DFT results

* CaNi2Ge2 in I4/mmm, No. 139, (103)-oriented surface, spin-restricted: r2SCAN meta-GGA work function 3.95 eV